Simulation summary

Task: estimate the MS-B86bl result for TiTaNbC3 (P3m1).
Answer: N(E) within ~0.4 eV of E_F 0.309 states/eV per atom

Task: estimate the r²SCAN result for WSi7GeC7 (Cm) (far pair).
Answer: N(E) within ~0.4 eV of E_F 0.187 states/eV per atom

Q: What does MS-B86bl give for intermetallic Ca₂Pt₄AuSn₃ (P-4m2)?
A: The N(E) within ~0.4 eV of E_F is 0.419 states/eV per atom.

Task: estimate the GGA-PBEsol result for titanium selenide (TiSe) (P-6m2).
Answer: N(E) within ~0.4 eV of E_F 0.357 states/eV per atom

Task: estimate the GGA-PBEsol result for Pt substituting for Ni (next to 10 Ni and 2 Rh) in RhNi7 (Fm-3m) (1 in 28).
Answer: N(E) within ~0.4 eV of E_F 1.522 states/eV per atom, DOS spin polarization near E_F -51.32 %, net spin magnetic moment per cell 20.84 μ_B and largest single-site spin moment (m_max) 0.804 μ_B

Q: What does HISS give for a N substitutional on C (N_C) in yttrium ruthenium zinc carbide (YRu₂Zn₂C) (P4/mmm) (1 out of 4)?
A: The N(E) within ~0.4 eV of E_F is 0.277 states/eV per atom.

Q: What does GGA-PBEsol give for a Zn substitutional on Al (Zn_Al) in intermetallic Au₅Al₂ (P-1) (1 out of 8)?
A: The N(E) within ~0.4 eV of E_F is 0.291 states/eV per atom.

Task: estimate the HSE result for cobalt telluride (CoTe) (P4/nmm).
Answer: N(E) within ~0.4 eV of E_F 0.581 states/eV per atom

Q: What does r²SCAN give for Cd substituting for Al in Cu3Al (Pm-3n) (1 in 8)?
A: The N(E) within ~0.4 eV of E_F is 0.290 states/eV per atom.

Q: What does r2SCAN+rVV10 give for a Re substitutional on Pt (Re_Pt) (next to 12 Pt) in intermetallic Pt₇Cu (Fm-3m) (1 out of 28)?
A: The N(E) within ~0.4 eV of E_F is 0.986 states/eV per atom.

Task: estimate the r2SCAN+rVV10 result for a W substitutional on Mo (W_Mo) in vanadium molybdenum chromium nitride (VMo₂CrN₄) (P-6m2) (1 out of 8).
Answer: N(E) within ~0.4 eV of E_F 0.464 states/eV per atom

Task: estimate the optPBE-vdW result for neutral Pt on the Mn site (Pt_Mn) in intermetallic Mn₂PtNi₅ (Pbam) (32 atoms per supercell).
Answer: N(E) within ~0.4 eV of E_F 1.160 states/eV per atom, DOS spin polarization near E_F 4.03 %, net spin magnetic moment per cell 34.13 μ_B and largest single-site spin moment (m_max) 3.230 μ_B

Task: estimate the BEEF-vdW result for intermetallic V₆RhCu (Pm-3).
Answer: N(E) within ~0.4 eV of E_F 1.107 states/eV per atom

Q: What does HSE give for a C substitutional on N (C_N) in LaNiSiN (P4/nmm) (1 out of 8)?
A: The N(E) within ~0.4 eV of E_F is 0.342 states/eV per atom.

Task: estimate the AM05 result for an In substitutional on Ga (In_Ga) in intermetallic LaCo₃Ga₂ (P6/mmm) (1 out of 12).
Answer: N(E) within ~0.4 eV of E_F 1.107 states/eV per atom, DOS spin polarization near E_F -39.97 %, net spin magnetic moment per cell 8.792 μ_B and largest single-site spin moment (m_max) 1.014 μ_B

Task: estimate the r2SCAN+rVV10+SOC result for a neutral vacant Ti site (Va_Ti) in intermetallic TiRh₄Zn₂Al (P4/mmm) (32 atoms per supercell).
Answer: N(E) within ~0.4 eV of E_F 0.369 states/eV per atom

Q: What does optPBE-vdW give for HfTiMoNi (P4mm)?
A: The N(E) within ~0.4 eV of E_F is 0.882 states/eV per atom.

Q: What does GGA-PBEsol give for Pb2CdHgSn4Se8 (P2/m)?
A: The N(E) within ~0.4 eV of E_F is 0.243 states/eV per atom.

Q: What does HSE give for a Sb substitutional on Ir (Sb_Ir) in rhodium iridium telluride (RhIr₂Te₆) (C2/m) (1 out of 12)?
A: The N(E) within ~0.4 eV of E_F is 0.249 states/eV per atom.

Q: What does optPBE-vdW give for a neutral vacant S site (Va_S) (site 4 of 5) in Ti₂Mo₂S₅Se₃ (P3m1) (36 atoms per supercell)?
A: The N(E) within ~0.4 eV of E_F is 0.396 states/eV per atom.

Q: What does r2SCAN+SOC give for lanthanum tin germanide (La₆SnGe) (P4/mmm)?
A: The N(E) within ~0.4 eV of E_F is 1.131 states/eV per atom.

Task: estimate the GGA-PBEsol result for a neutral vacant Zn site (Va_Zn) in barium calcium zinc germanide (BaCaZn₂Ge₂) (P-3m1) (24 atoms per supercell).
Answer: N(E) within ~0.4 eV of E_F 0.374 states/eV per atom

Task: estimate the SOGGA result for neutral N in an interstitial position (Nᵢ) in titanium zinc oxide (Ti₂ZnO) (P2₁/m) (32 atoms per supercell).
Answer: N(E) within ~0.4 eV of E_F 0.658 states/eV per atom

Task: estimate the r²SCAN result for a Ge substitutional on Al (Ge_Al) in zirconium aluminum nitride (Zr₅Al₃N) (P6₃/mcm) (1 out of 12).
Answer: N(E) within ~0.4 eV of E_F 0.633 states/eV per atom

Q: What does GGA-PBEsol give for a Hf substitutional on Ti (Hf_Ti) (3-fold site) in titanium tungsten carbide (Ti₂WC₂) (R3m) (1 out of 14)?
A: The N(E) within ~0.4 eV of E_F is 0.369 states/eV per atom.

Task: estimate the rev-vdW-DF2 result for intermetallic BaMg₅Al₂ (Immm).
Answer: N(E) within ~0.4 eV of E_F 0.438 states/eV per atom

Task: estimate the r2SCAN+SOC result for a Ti substitutional on Al (Ti_Al) in cobalt aluminum silicide (Co₂AlSi₂) (P-3m1) (1 out of 6).
Answer: N(E) within ~0.4 eV of E_F 0.314 states/eV per atom

Task: estimate the r2SCAN+D3(BJ) result for an Au substitutional on Zn (Au_Zn) in B2 YbZn (Pm-3m) (1 out of 16) (remark: doubtful).
Answer: N(E) within ~0.4 eV of E_F 4.227 states/eV per atom

Task: estimate the r2SCAN+SOC result for a Sn substitutional on Bi (Sn_Bi) (site 1 of 2) in gold bismuth arsenide (AuBi₂As) (R3m) (with 7.14% tin).
Answer: N(E) within ~0.4 eV of E_F 0.425 states/eV per atom

Task: estimate the optB88-vdW result for P substituting for N (next to 3 Hf and 3 Nb) in HfNbN2 (P-6m2) (1 in 24).
Answer: N(E) within ~0.4 eV of E_F 0.308 states/eV per atom

Task: estimate the GGA-PBEsol result for a neutral vacant Se site (Va_Se) (next to 3 In and 1 Mg) in magnesium indium selenide (MgIn₅Se₈) (I-4m2) (28 atoms per supercell).
Answer: N(E) within ~0.4 eV of E_F 0.211 states/eV per atom

Task: estimate the BEEF-vdW result for Mg2YGa4 (C2/c).
Answer: N(E) within ~0.4 eV of E_F 0.419 states/eV per atom